Simulation summary

crystal  space group  case  theory  remark  result
reaction Ni(dmap)2* → Ni(dmap)* + dmap* on Ni/Si-terminated NiSi(111) precovered with 2.6 N(CH3)2 per nm²  -  1.54 nm² cell, dmap: 1-dimethylamino-2-propoxide  rev-vdW-DF2  the layer rearranges into a higher form than its reference, and a lower one may exist  r(Ni···O) of the scissile bond in the transition structure 2.69 Å; rigid-slab imaginary frequency at the first-order saddle point, given as a positive number 73 1/cm; net adsorbate charge at the transition state from Bader analysis -1.74 e; ΔE_ZPE‡ for the forward reaction -0.01 eV
(Sc,W)-codoped Hf0.5Zr0.5O2 in the non-polar Pbcn phase, with Sc on 6.25% and W on 3.12% of cation sites  -  stress-free, one quasi-random Zr15Hf14Sc2WO64 cell  DFT (PBEsol)  not checked against measurements  energy above the polar orthorhombic phase (Pca2_1) 70.8 meV per formula unit
silanol-terminated α-quartz SiO2(0001) slab (geminal SiOH: 9.7 nm⁻²)  -  Si atom (in Cl5Si2; bonded to 3 Cl and Si) of the adsorbed product of the step O-H* + Si2Cl6 → O-Si(SiCl3)Cl2* + HCl (SiCl3 = trichlorosilyl), coverage 0.70 per nm²  HSE06 ΔSCF on r2SCAN+rVV10 geometries  its lab check passed, but had no case like this; the product may have lower forms  binding energy E_b of the silicon 2p3/2 level with respect to the vacuum level of the surface without adsorbates (calibrated to one measured line) 108.75 eV; binding energy offset of the silicon 2p3/2 photoemission peak from the substrate's own peak 0.01 eV
the aqueous conversion of [WO(C2O4)3]²⁻ (pentagonal bipyramidal, singlet, ligand bound by 6 carboxyl O) to [WO(C2HO4)(C2O4)2(OH)]²⁻ (pentagonal bipyramidal, singlet, ligand bound by 5 carboxyl O, protonated at carboxyl O)  -  balanced by liquid water; ligand, in any protonation state: oxalate  ωB97M-V/SMD//B3LYP-D4 with no outer waters  not checked against measurements  Gibbs energy change under standard-state conditions at 25 °C 27.2 kJ/mol
B on Si's site with added H near the interface of pseudomorphic Si0.75Ge0.25 on Si(001)  -  0.7 Å into the Si0.75Ge0.25 from interface 1  hybrid DFT (HSE06)  one site in one model; a metastable level; the passivant doesn't stay bonded at the defect; this method missed its lab check  Fermi level position above the Si0.75Ge0.25 VBM where the stable charge state changes between -1 and -2 0.46 eV
polar Pca2_1 Hf0.5Zr0.5O2(001) slab between the Ti faces of two TiN(111) electrodes shorted together  -  8 cation planes thick, ordered alloy, rock-salt TiN strained to fit the film, abrupt single-domain model, polarization counted from cubic fluorite, with Nb in place of the metal of the electrode's first plane at its top interface, polarized away from the top interface  PBEsol on r2SCAN+rVV10 geometries  the same calculation in HSE06 missed its lab check; the film became distorted at an interface  electron barrier Φ_e at the interface with negative bound polarization charge 0.84 eV; electron injection barrier at the electrode to which the polarization points 0.33 eV; hole SBH at the interface on the tail side of the polarization vector 3.17 eV; φ_Bp at the interface where P points from the film into the electrode 3.68 eV
Mo  Im-3m  W-H pair (W on Mo's site and interstitial H), 108-site supercell, 2.88 Å apart, sharing 2 host neighbours, H beside 4 Mo  DFT (r2SCAN)  -  change in relaxation volume upon pair formation 0.0 Å3; max. displacement of a matrix atom 0.08 Å; Bader charge on W -0.16 e; nearest W–Mo separation 2.72 Å; W off-site displacement 0.02 Å; Bader charge on H -0.52 e
oxygen interstitial near the heterointerface of an amorphous Al2O3 film on amorphous InGaZnO4  -  5.0 Å into the amorphous Al2O3 from interface 2, bonded to 1 O at charge +2, bonded to 3 Al at charge -2  TASK  one site in one model; its depth differs with its charge; the same calculation in HSE06 missed its lab check  ε(0/-2) − E_VBM, a-InGaZnO4 1.01 eV
antipolar Pbca phase of HfO2 with Sr substituted on 6.25% of the cation sites and 3.12% of the O sites vacant for charge compensation  -  clamped to the polar phase's (111) plane at 0% biaxial strain, in its own lowest orientation, one quasi-random Hf30Sr2O62 cell  DFT (PBEsol)  not checked against measurements  smallest of the three pseudocubic lattice parameters 5.023 Å; intermediate edge length of the pseudocubic cell 5.118 Å; largest pseudocubic lattice parameter 5.248 Å
silicon carbide (SiC)  P6_3mc  Be on Si's site at the C core of the basal 30° Shockley partial, 4H polytype, Burgers vector 1/3⟨1-100⟩, line along ⟨11-20⟩, glide plane (0001), core structure: glide set, with its core atoms paired along the line, one defect per 12.3 Å of line  DFT (r2SCAN)  this method missed its lab check in Si  defect–dislocation binding energy at midgap E_F, q = -1 at the core and q = -2 in the bulk, positive for attraction 0.45 eV; binding energy to the dislocation in charge state 0 (positive = attractive) 1.45 eV; binding energy to the dislocation in charge state -1 (positive = attractive) 0.94 eV; binding energy to the dislocation in charge state -2 (positive = attractive) 0.15 eV
Si–N bond cleavage in the silicon nitride cluster model Si(NH2)F2-N(SiH3)2 by two HF molecules in aqueous solution  -  3 further explicit waters, etchant at 1 mol/L, its parts already together, associative path  ωB97M-V/SMD//B3LYP-D4  this method missed its lab check; no saddle was found, so a constrained structure stands in for it  G(TS1) − G(separated reactants) for Si–F formation at 25 °C 39.3 kJ/mol
hydroxylated wurtzite-phase ZnO(10-10) carrying 3.0 terminal and 3.0 bridging OH with 3.0 co-adsorbed H2O per nm²  -  N atom (in C8H24N4Ta; bonded to 2 C and Ta; one of 4 alike) of the adsorbed product of the step O-H* + Ta(NMe2)5 → O-Ta(NMe2)4* + HNMe2, coverage 0.75 per nm²  PBEsol ΔSCF on r2SCAN+rVV10 geometries  not checked against measurements; the product may have lower forms  core-level N 1s binding-energy shift relative to N bonded to 2 C and Ta in gaseous Ta(NMe2)5, a mean over 5 such atoms -0.73 eV
amorphous In-Zn mixed oxide with a molar In-to-Zn ratio of 1:2  -  O atom (neighbours Zn at 1.93 Å (which has 4 O), Zn at 1.93 Å (4 O), Zn at 1.94 Å (4 O), In at 2.22 Å (6 O)), defect-free, quenched sample 3, 1 eV broadening, energy scale calibrated to ZnO's measured peak  LAK with a full core hole on r2SCAN geometries  such values missed their lab check; a learned potential made the glass  oxygen K-edge photoabsorption onset (defined by σ reaching 0.25 Mb) 532.05 eV; centre of gravity of the oxygen K-edge X-ray absorption spectrum over 528–548 eV 538.80 eV; O K-edge NEXAFS peak position (1st of 5) 534.1 eV; position of the 2nd of 5 oxygen K-edge absorption peaks 535.7 eV; photon energy at the 3rd of 5 O K-edge absorption maxima 537.6 eV; position of the 4th of 5 absorption peaks at the O K edge 539.2 eV
Nb diffusion along the (11-21)[1-100] symmetric tilt grain boundary in hcp Ru  -  -  RPBE  the same calculation in r2SCAN missed its lab check  diffusion activation energy along [1-100], including any defect formation 3.00 eV; diffusion activation energy along [11-2-6], including any defect formation 3.00 eV; minimum activation energy over directions, referenced to bulk diffusion -1.72 eV; Q_gb,min − Q_bulk + E_seg -2.04 eV
disilicon dinitride oxide (Si2N2O)  Cmc2_1  Si-site Sc (ScSi), charge +1, spin 1, about C1 symmetry, nucleus: N with 2 Si at 1.75 to 1.76 Å and 1 Sc at 2.17 Å, with the most spin  hybrid DFT (HSE06)  -  p-projected spin magnetization within the atom's PAW sphere 0.512 electrons
GaN(10-10), with one NH2 on each top Ga and one H on each top N  -  O atom (in O2; bonded to O) of reacted O3 (split into H2NO (with NH2 from the slab, with no bond to the surface) and O2 (on Ga)), coverage 1.01 per nm²  r2SCAN ΔSCF on r2SCAN+rVV10 geometries  not checked against measurements; other products may be lower  initial-state part of the O 1s shift (relative to O bonded to 2 O in gaseous O3) -7.21 eV